DFT results

Compound, Symmetry, Method, Remark, Result
Y₂MgPdO₅, "P4₂/mmc, no. 131", DFT (r2SCAN), -, theoretical minimum direct band gap 1.09 eV
MoSbO₅, "P1̄, no. 2", HSE06+D3, the magnetic order is undecided, maximum on-site magnetic moment 0.36 μB; Js 0.04 T; energy by which FM order is favored over the best competing order 0.0 meV per magnetic atom